Computed values

formation of the NH2⁻ fragment ion from gas-phase Cu(NH2)2⁻ by neutral loss of Cu(NH2) by ωB97M-V//ωB97X-D3(BJ) (remark: not checked against measurements; the double hybrid and the other functionals disagree) -> dissociation energy at 0 K 3.70 eV
the reaction CH3CH2CHC* → CH3CHCHC* + H* on Al-terminated RuAl(100) by r²SCAN+rVV10//rev-vdW-DF2 (remark: not checked against measurements) -> Δ_rE for separately adsorbed species 0.16 eV
Hf-alloyed BaTiO3 perovskite with 3 Hf on the Ti sublattice per 8 formula units, single SQS, zero stress, space group Cm, pseudocubic a ≤ b ≤ c by DFT-PBEsol (remark: the same calculation in PBEsol on the r2SCAN+rVV10 structure missed its lab check) -> aa component of the electronic dielectric tensor 5.45, optical dielectric constant along the b axis 5.31, clamped-ion dielectric constant in the c direction 5.31
gas-phase dissociation GeMe3(NMe2)⁺ → GeMe3⁺ + NMe2 by ωB97M-V//ωB97X-D3(BJ) (remark: not checked against measurements) -> dissociation energy at 0 K 2.24 eV
isolated GaN(100) slab of 5 cation planes built from the B1 (Fm-3m) phase, without adsorbed species by r²SCAN+rVV10 (remark: not checked against measurements; the k-mesh can miss a band edge) -> ionization energy averaged over both surfaces 4.80 eV, electron affinity averaged over both surfaces 4.46 eV, theoretical band gap E_g (counting any surface states) 0.35 eV
single Hf atom on freestanding pristine monolayer 1H-MoSe2, at its adsorption site by r²SCAN+rVV10 -> atoms-in-molecules (AIM) charge on Hf 1.06 e, Hirshfeld-partitioned spin magnetization on Hf 1.91 μB, net magnetic moment (spin) 4 μB, minimum Hf–Se separation 2.54 angstrom, minimum Hf–Mo separation 3.31 angstrom
Al(MeCp)I2 adsorbed on Al/Sc-terminated Al3Sc(111) by detailed balance with unit sticking on RPBE//rev-vdW-DF2 (remark: the same calculation in rev-vdW-DF2 missed its lab check on binding energies) -> log₁₀ of the desorption rate coefficient in s⁻¹ at 200 °C 9.4, log₁₀ of the desorption rate coefficient in s⁻¹ at 300 °C 10.8, log₁₀ of the desorption rate coefficient in s⁻¹ at 400 °C 11.7
the gas-phase reaction SiI3N(C(CH3)(NCH3))(CH3) → CH3NC(CH3)NCH2 + SiHI3 by transition-state theory on r²SCAN-D4//PBE0-D3(BJ) with Lindemann falloff (remark: the same calculation in ωB97M-V missed its lab check on main-group rates) -> log10 k (s⁻¹) at 300 °C in 100 Pa N2 -7.3
CF2 on O-terminated TiN(111), with 1 ML O in the next-layer N sites and 1/3 of the O atoms capped by H, intact molecule, surface coverage 1.08 nm^-2 by r²SCAN+rVV10 (remark: not checked against measurements; an idealized termination; at best metastable, as a reacted form is lower in r2SCAN+rVV10) -> adsorption energy, negative when adsorption is favourable -0.83 eV
heavily In-doped Si3Ge (P-4m2) with 0.694% substitution on the Si sublattice (2.5×10²⁰ cm⁻³), ordered alloy, periodic array of neutral dopants, site beside 2 Si and 2 Ge, at the undoped r2SCAN lattice, site symmetry mm2, no spin-orbit coupling by LAK on r²SCAN geometries (remark: the same calculation in HSE06 missed its lab check; another form is close in energy, and other methods may prefer it) -> theoretical Δ(E_C − E_V) of the pristine host with the same density p of jellium-compensated holes 0.005 eV, optical mass of the pristine host at the same hole density with compensating jellium 0.331 m0, unscreened Drude plasma frequency of the pure host with equivalent jellium-compensated hole doping 1.02 eV
LaAlO3 with an amorphous structure, reaction La-O + NH3 → La-NH2 + H-O of one molecule with one La-O bond, attack at the La of one LaO7 unit, on a typical 2.33 Å bond whose leaving O is linked to 1 Al and 2 La at 98° and 131° to it by r²SCAN+rVV10 (remark: a learned potential made the glass; other bonds change too) -> zero-point contribution to the precursor-state energy (referenced to the gas-phase molecule and pristine glass) 0.11 eV, transition-state ΔZPE with respect to the free molecule and the bare glass 0.00 eV, zero-point contribution to the energy of reaction (referenced to the isolated molecule and pristine glass) 0.11 eV
low-density amorphous InGaZnO4 (4.75 g/cm³), O atom (bonded to 2 Ga and 1 Zn; 2.91 Å from the defect) at an O vacancy (charge 0; the missing O was bonded to 2 In and 1 Ga; nearest metals Ga at 1.4 Å, In at 1.7 Å, In at 2.3 Å, Ga at 3.3 Å and Zn at 3.8 Å) by DFT-r2SCAN (remark: not checked against measurements; a learned potential made the glass; with the core hole its sign may differ) -> initial-state ΔBE(O 1s) vs. the O mean in the defect-free film 0.00 eV, defect-induced initial-state shift in the O 1s binding energy of the same atom 0.14 eV
Ru(10-15) with adsorbed CCO by rev-vdW-DF2 -> q_Bader(ads) -1.00 e, adsorption-induced work function change at a coverage of one adsorbate per 1.35 nm² 0.21 eV, highest-frequency harmonic mode of the adsorbate 1308 1/cm
pair of neutral Ne and Si atoms in vacuum, lowest-lying state found, measured from the free-atom dissociation limit by scalar-relativistic MP2 (remark: not checked against measurements) -> two-body interaction energy at 2.4 Å separation 0.167 eV, two-body interaction energy at 2.6 Å separation 0.070 eV, two-body interaction energy at 2.8 Å separation 0.023 eV
unsupported (001) nanosheet comprising 5 cationic layers of orthorhombic Pbcn-Hf0.5Zr0.5O2, hkl relative to a 5.0 Å × 5.7 Å × 5.2 Å cell, alternating Hf and Zr cation planes, unpassivated by r²SCAN+rVV10 (remark: not checked against measurements; the k-mesh can miss a band edge) -> ionization energy averaged over both surfaces 6.80 eV, electron affinity averaged over both surfaces 2.76 eV, theoretical band gap E_g (counting any surface states) 4.04 eV
AlCl3* → AlCl2* + Cl* on the Al-terminated θ-CuAl2(001) surface by harmonic transition-state theory on r²SCAN+rVV10//rev-vdW-DF2 (remark: the same calculation in rev-vdW-DF2 missed its lab check on barriers) -> 200 °C forward rate constant, log10(k/s⁻¹) 9.4, 300 °C forward rate constant, log10(k/s⁻¹) 10.0, 400 °C forward rate constant, log10(k/s⁻¹) 10.5, log10 of the reverse rate coefficient in s⁻¹ per surface site at 300 °C, for unit coverages of the reacting species 10.2, log10 of the reaction probability per gas-surface collision at 300 °C 0.0